Calculations on Hf2PdNiSi4 (space group Pm) with LAK (remark: doubtful: it includes the strain energy of another functional's geometry) yield a ΔHf of -0.3 eV per atom.

With PET-OMat-S (machine-learned potential), we obtain for Ru2CoNiAl4 (space group P4mm) a ΔHf of -0.6 eV per atom.